DFT (r2SCAN) run on Rh3BSb (space group P63/m), rich: B finished: surface energy of the easiest face's energetically favored termination at the upper limit of the B chemical potential = 1.29 J m-2, work function ϕ (energetically favoured facet and termination, most boron-rich conditions) = 4.79 eV